Computed values

As measured, WC (P-6m2) has a bulk modulus of 439 GPa (hexagonal). Calculations on hexagonal WC in P-6m2 with DFT (r2SCAN) yield an incompressibility of 404 GPa. With r²SCAN+U, we obtain for URb2Br6 in P2_1/c an incompressibility of 7 GPa. Calculations on ordered Cs$_{0.5}$Rb$_{0.5}$LaThTiO$_{6}$ in P1, triclinic with DFT (r2SCAN) yield an incompressibility of 129 GPa. With DFT (r2SCAN), we obtain for Zr4AsN3 in P63/mmc an incompressibility of 216 GPa. With DFT (r2SCAN), we obtain for ordered Cs$_{0.5}$Na$_{2}$Li$_{0.5}$Lu$_{5}$O$_{9}$ in C2/m, monoclinic an incompressibility of 65 GPa. With DFT (r2SCAN), we obtain for LiY$_{2}$CuSe$_{4}$ in Pmn2$_{1}$, orthorhombic an incompressibility of 58 GPa. Calculations on GeSi3 in P-4m2 with DFT (r2SCAN) yield an incompressibility of 91 GPa. Calculations on Y$_{7}$ThB$_{16}$ in P6/mmm, hexagonal with DFT (r2SCAN) yield an incompressibility of 163 GPa. Calculations on Mg$_{25}$Al$_{2}$O$_{28}$ in R$\bar{3}$m, rhombohedral with DFT (r2SCAN) yield an incompressibility of 165 GPa. Calculations on TlInCl$_{2}$ in Amm2, orthorhombic with r²SCAN+rVV10 yield an incompressibility of 23 GPa. With r²SCAN+rVV10, we obtain for Cs8PdI6 in Fm-3m an incompressibility of 9 GPa. With DFT-LDA, we obtain for La$_{7}$Hf in Fm$\bar{3}$m, cubic an incompressibility of 37 GPa. With r²SCAN+rVV10, we obtain for KRh$_{14}$Te$_{2}$ in P4/mmm, tetragonal an incompressibility of 112 GPa. With r²SCAN+rVV10, we obtain for GaAl2Se3 in P-31m an incompressibility of 30 GPa. With DFT (r2SCAN), we obtain for KTa$_{2}$W$_{4}$N$_{8}$ in Pmm2, orthorhombic an incompressibility of 171 GPa. Calculations on CuBe$_{2}$P$_{2}$N$_{5}$ in C222$_{1}$, orthorhombic with DFT (r2SCAN) yield an incompressibility of 230 GPa.